[r²SCAN with HSE06 band edges] cubic boron nitride, As_i center (remark: a lower state may be missing; not converged with the cell's size; an unsure finite-size correction; the host's gap may be too narrow; the guest may have taken a host atom's site): transition level above valence band (+3/+1) = 1.61 eV, transition level below conduction band (+3/+1) = 4.18 eV
[DD-RSH-CAM] YAG (Y3Al5O12) in Ia-3d, interstitial Cu (remark: a lower state may be missing; less sure for a partly filled d or f shell; the carriers may be the host's own; a charge may not be stable; the host's gap may be too wide; this method missed its lab check): transition level above valence band (+3/+2) = 1.38 eV, transition level below conduction band (+3/+2) = 6.71 eV
[r²SCAN+rVV10 + SOC] sodium ad-atom on a single freestanding sheet of 2H-phase MoS2 (remark: a shallow level, mostly set by the cell's size; depends on the cell's size; such values missed their lab check): transition level above valence band (+1/0) = 1.35 eV, transition level below conduction band (+1/0) = 0.38 eV, transition level relative to the vacuum level (+1/0) = -4.77 eV
[HISS] wurtzite gallium nitride in No. 186, F_i center, net magnetization 1 μB (q = 0), 0 μB (q = -1) (remark: one charge is never the lowest (negative U); this method missed its lab check): transition level above valence band (0/-1) = 1.16 eV, transition level below conduction band (0/-1) = 2.90 eV
[DD-RSH-CAM] α-gallium oxide in No. 167, Y_Ga center (remark: the carriers may be the host's own; a charge may not be stable; the host's gap may be too wide): transition level above valence band (+2/+1) = 1.07 eV, transition level below conduction band (+2/+1) = 4.83 eV
[HSE06] zincblende cadmium sulfide in No. 216, C_S center: transition level above valence band (0/-1) = 1.18 eV, transition level below conduction band (0/-1) = 0.93 eV
[r2SCAN] HZO in No. 7, Mn_Hf center, ordered phase of the alloy, minimum-energy defect configuration at each q (remark: not checked against measurements): transition level above valence band (0/-1) = 1.61 eV, pressure coefficient of the transition level's height above the valence band (0/-1) = 8 meV/GPa, pressure coefficient of the transition level's depth below the conduction band (0/-1) = 5 meV/GPa
[dielectric-dependent range-separated hybrid r²SCAN] an adatom of In on free-standing monolayer 1T-HfS2 (remark: the defect holds the carrier little better than the perfect sheet does; such values missed their lab check): transition level above valence band (+2/+1) = 0.00 eV, transition level below conduction band (+2/+1) = 3.05 eV, transition level relative to the vacuum level (+2/+1) = -7.49 eV
[r2SCAN] interstitial Mo atom in Si-rich hydrogenated amorphous silicon nitride (a-SiN:H) containing 13 at.% H, averaged over cells with only the lowest-energy site of each counted (remark: not checked against measurements; the glass is a bond-switching model): transition level above valence band (+2/+1) = 0.14 eV, transition level above valence band (+1/0) = 0.79 eV
[HSE06] LiNbO3-type lithium tantalate, Mo_i center (remark: a lower state may be missing; less sure for a partly filled d or f shell; the host's gap is unsure; the guest may have taken a host atom's site; this method missed its lab check): transition level above valence band (+2/0) = 4.56 eV, transition level below conduction band (+2/0) = 0.92 eV
[DD-RSH-CAM + a hydrogenic model with r²SCAN's band mass] In3AlAs4 in No. 215, Ge_Al center, atomically ordered alloy (remark: spin-orbit coupling matters here, and is left out; this method missed its lab check): transition level above valence band (+1/0) = 1.15 eV, transition level below conduction band (+1/0) = 0.00 eV
[G0W0@r²SCAN + r²SCAN relaxation energies] zircon-type hafnium silicate, S_O center (remark: a charge may not be stable; the host's gap may be too narrow; not converged with the cell's size; not checked against measurements): transition level above valence band (+2/+1) = 2.15 eV
[HSE06] HfO2 in Pca21, K on Hf's site (remark: a charge may not be stable; the host's gap may be too narrow): transition level above valence band (-1/-3) = 1.66 eV, transition level below conduction band (-1/-3) = 4.41 eV
[r²SCAN+rVV10] Se-substitutional Y in freestanding ML 1T-PtSe2 (remark: the same atoms are lower as another defect; such values missed their lab check): transition level above valence band (+1/0) = 0.33 eV, transition level below conduction band (+1/0) = 1.25 eV, transition level relative to the vacuum level (+1/0) = -5.62 eV, transition level above valence band (0/-1) = 0.82 eV, transition level below conduction band (0/-1) = 0.75 eV, transition level relative to the vacuum level (0/-1) = -5.13 eV
[r²SCAN with HSE06 band edges] zirconia in No. 29, B_Zr center (remark: the host's gap may be too narrow; the carriers probably lie mostly on the host's atoms; this method missed its lab check): transition level above valence band (+2/+1) = 0.83 eV, transition level below conduction band (+2/+1) = 4.67 eV, transition level above valence band (+1/-1) = 1.16 eV, transition level below conduction band (+1/-1) = 4.33 eV
[r2SCAN] interstitial Al atom in a-SiO2 with an OH:Si ratio of 1:6, averaged over cells with only the lowest-energy site of each counted (remark: not checked against measurements; the glass is a bond-switching model): transition level above valence band (+3/+1) = 0.90 eV
[HSE06] nitrogen ad-atom on a single freestanding sheet of 2H-phase MoSe2 (remark: the same atoms are lower as another defect; such values missed their lab check): transition level above valence band (+1/0) = 0.12 eV, transition level below conduction band (+1/0) = 1.85 eV, transition level relative to the vacuum level (+1/0) = -5.60 eV, transition level above valence band (0/-1) = 1.58 eV, transition level below conduction band (0/-1) = 0.40 eV, transition level relative to the vacuum level (0/-1) = -4.15 eV
[HSE06] CuAu-ordered GaAlAs2, W_i center, atomically ordered alloy (remark: a lower state may be missing; spin-orbit coupling matters here, and is left out; less sure for a partly filled d or f shell; this method missed its lab check): transition level above valence band (+2/+1) = 0.48 eV, transition level below conduction band (+2/+1) = 1.37 eV, transition level above valence band (+1/0) = 0.97 eV, transition level below conduction band (+1/0) = 0.88 eV
[DD-RSH-CAM] wurtzite AlN in P63mc, B on Al's site: transition level above valence band (+2/0) = 0.54 eV, transition level below conduction band (+2/0) = 5.86 eV
[r2SCAN] diamond cubic Si in Fd-3m, Zn on Si's site next to a vacancy of Si, in its lowest form at each charge (remark: the spin is unsure): transition level above valence band (-1/-2) = 0.75 eV, pressure coefficient of the transition level's height above the valence band (-1/-2) = 84 meV/GPa, pressure coefficient of the transition level's depth below the conduction band (-1/-2) = -102 meV/GPa
[HSE06] quartz (silica) in No. 154, Va_O–P_Si, overall spin moment 0 μB when the defect charge is +1, 1 μB when it is 0, metastable arrangement when it is 0: transition level above valence band (+1/0) = 5.57 eV, transition level below conduction band (+1/0) = 2.25 eV
[r²SCAN+rVV10 on r²SCAN geometries] Tl_i in CDO (SiCOH), CH3/Si = 2/3, averaged over cells with only the lowest-energy site of each counted (remark: not checked against measurements; the glass is a bond-switching model; charge or spin leaves the guest in some cells; inside a band): transition level above valence band (+2/+1) = -1.15 eV
[HSE06] hexagonal lanthanum oxide in No. 164, Sn_La center (remark: r2SCAN misplaces the host's 4f levels; the host's gap may be too narrow; this method missed its lab check): transition level above valence band (+1/-1) = 2.94 eV, transition level below conduction band (+1/-1) = 2.33 eV
[G0W0@r²SCAN + r²SCAN+rVV10 relaxation energies] Ge4Se3S in P-1, C on Ge's site, an ordered alloy, on the 2i site with 3 Se neighbours at a mean 2.55 Å (remark: a charge may not be stable; not converged with the cell's size; not checked against measurements): transition level above valence band (+2/+1) = 0.31 eV
[r²SCAN+rVV10 + SOC] free-standing 2H-WS2 monolayer with Na at the W site (remark: such values missed their lab check): transition level above valence band (-1/-2) = 1.86 eV, transition level below conduction band (-1/-2) = -0.15 eV, transition level relative to the vacuum level (-1/-2) = -3.86 eV
[HSE06 on r²SCAN geometries] an extra Cu atom in amorphous Sc2O3, mean over cells' lowest sites (remark: not checked against measurements; a learned potential made the glass): transition level above valence band (+2/+1) = 2.37 eV, transition level above valence band (+1/-1) = 4.27 eV
[r2SCAN] extra Zn atom in densified amorphous SiO2, averaged over cells with only the lowest-energy site of each counted (remark: not checked against measurements; the glass is a bond-switching model): transition level above valence band (+2/0) = 2.73 eV
[r²SCAN+rVV10] CO on P's site in free-standing monolayer phosphorene (remark: such values missed their lab check): transition level above valence band (0/-1) = 0.64 eV, transition level below conduction band (0/-1) = 0.39 eV, transition level relative to the vacuum level (0/-1) = -4.56 eV
[rev-vdW-DF2] an adatom of Na on free-standing monolayer 2H-WSe2 (remark: depends on the cell's size; such values missed their lab check): transition level above valence band (+1/0) = 1.11 eV, transition level below conduction band (+1/0) = 0.49 eV, transition level relative to the vacuum level (+1/0) = -4.21 eV, transition level above valence band (0/-1) = 1.92 eV, transition level below conduction band (0/-1) = -0.32 eV, transition level relative to the vacuum level (0/-1) = -3.40 eV
[G0W0@r²SCAN + r²SCAN relaxation energies] Cu2O in Pn-3m, B on O's site (remark: spin-orbit coupling matters here, and is left out; the carriers probably lie mostly on the host's atoms; a doubtful quasiparticle; not converged with the cell's size; not checked against measurements): transition level above valence band (0/-1) = 1.18 eV
[r²SCAN+rVV10] Sb_In in free-standing monolayer InSe (remark: such values missed their lab check): transition level above valence band (0/-1) = 2.10 eV, transition level below conduction band (0/-1) = -0.03 eV, transition level relative to the vacuum level (0/-1) = -4.17 eV, transition level above valence band (-1/-2) = 2.72 eV, transition level below conduction band (-1/-2) = -0.65 eV, transition level relative to the vacuum level (-1/-2) = -3.55 eV
[DD-RSH-CAM + a hydrogenic model with r²SCAN's band mass] rhombohedral germanium telluride, Au_i center (remark: a lower state may be missing; spin-orbit coupling matters here, and is left out; less sure for a partly filled d or f shell; this method missed its lab check): transition level above valence band (+1/0) = 0.55 eV, transition level below conduction band (+1/0) = 0.00 eV